Simulation summary

tetragonal Zn₂SeS in P4̄m2 by r2SCAN meta-GGA → bulk modulus 72 GPa